Li4SiCPN3 [Amm2] by PBEsol -> density ρ 1.444 g/cc, mean nearest-neighbor separation 1.718 angstrom, unit cell dimension a 5.742 angstrom, cell length b 5.998 angstrom, c lattice constant 9.406 angstrom, nearest-neighbor distance averaged over C atoms 1.232 angstrom